Computed values

Zn₁₇Np₂ [R3̄m] was studied in r2SCAN, where its E_f equals -0.23 eV/atom.

Within PBEsol+DMFT at 600 K, paramagnetic, LiCrO2 [Cmc21] (double counting: following, kelvin: 600) is found to have a DMFT band gap in the paramagnetic phase of 2.7 eV, a maximum persistent local magnetic moment along one axis in the paramagnetic state (DMFT) of 2.9 μB and a maximum instantaneous local moment along a single axis (DMFT) of 3.04 μB.

Within r2SCAN+rVV10, LiBO2 [I-42d] is found to have a G of 121 GPa and an elastic modulus of 294 GPa.

Within r2SCAN, PbLiF₃ [P6₃] is found to have a theoretical density of 7.08 g/cc, an energy above the convex hull of competing phases of 33 meV atom⁻¹ and a cohesion energy of 4.18 eV/atom.

Within r2SCAN, K3AlP2 [Ibam] is found to have a theoretical density of 1.98 g/cc, an energy above the convex hull of competing phases of -13 meV atom⁻¹ and a cohesion energy of 2.80 eV/atom.

Within r2SCAN, Co₅H [C2/c] is found to have a volume per atom of 9.2 Å³ per atom.

barium pyrosulfate [P1̄] was studied in DD-r2SCANH with spin-orbit coupling, where its energy by which the lowest direct gap exceeds the band gap with the DD-r2SCANH functional equals 0.14 eV.

Within PBE, CoCsBr₃ [P6₃/mmc] is found to have a theoretical Eg (direct) of 0.40 eV.

In the lab, Ba0.5Ca0.5CO3 (barytocalcite, P21/m) shows a density of 3.65 g/cm³. Within PBE0, ordered Ba₀.₅Ca₀.₅CO₃ [R3̄c] is found to have a theoretical Eg (direct) of 7.43 eV and a theoretical density of 3.44 g/cc.

double perovskite PtNiLa₂O₆ was studied in r2SCAN+rVV10, where its theoretical density equals 8.47 g/cc, its energy above the convex hull of competing phases equals -16 meV atom⁻¹ and its cohesion energy equals 6.10 eV/atom.

MgCsSb [P6₃/mmc] was studied in HSEsol, where its theoretical bandgap equals 1.43 eV.

Fe₃Cd₂Ag₃S₈ [Cc] was studied in r2SCAN+rVV10, where its theoretical bandgap equals 0.75 eV.

Within HSE06, lithium orthotantalate [I4̄2m] is found to have a magnetization M of 0.00 μB/atom.

Within r2SCAN, Ga₄Cu₂Te₇ [C2] is found to have an E_f of -0.37 eV/atom.

Cr₂PtCs₂S₄ [Fmmm] was studied in PBE, where its E_f equals -0.80 eV/atom.

Within r2SCAN+rVV10, TlMn₂AsTe [Ama2] is found to have a theoretical density of 6.39 g/cc, a cohesion energy of 3.10 eV/atom and a DOS at the Fermi level of 0.334 per eV per atom.